First-principles data

compound	case	method	remark	result
dried amorphous SiO<sub>2</sub> surface exposing strained Si sites (free OH density 1.4 nm⁻²)	reaction Si3H8 → SiH2(SiH3)* + SiH3* (opening one of the surface's Si-O bonds), 1.45 nm² of surface per supercell	r²SCAN+rVV10	one patch of a glass that a learned potential made; the slab has a lower form	d<sub>TS</sub>(Si–O) of the bond formed in the reaction 2.20 Å; Si-Si separation at the saddle point (bond formed in the reaction) 2.61 Å; Si-Si distance at the transition state, for a bond that the reaction breaks 2.56 Å; d<sub>TS</sub>(O–Si) of the bond cleaved in the reaction 1.78 Å; lower limit of the transition-state imaginary frequency 202 1/cm
dimer-reconstructed Si(100)-(2×1) surface with each dimer atom capped by one H	etch step (*Si)2(*SiH)Si(OH) + H2O(g) + H2O(g) → (*Si)(*SiH)Si(OH)2 + *SiH + H2O(g) (H2O breaking the Si-Si back bond, with a second H2O as the proton's relay), periodic surface cell, 1.18 nm² in area	r²SCAN+rVV10	-	Si-O separation at the saddle point (bond formed in the reaction) 1.71 Å; O-H separation at the saddle point (bond formed in the reaction) 1.03 Å; Si-H separation at the saddle point (bond formed in the reaction) 1.87 Å; r‡(O-H), shorter of two cleaved bonds 1.16 Å; O-H distance at the transition state, a bond that the reaction breaks, longer of two 1.45 Å; Si-Si distance at the transition state, a bond that the reaction breaks 3.41 Å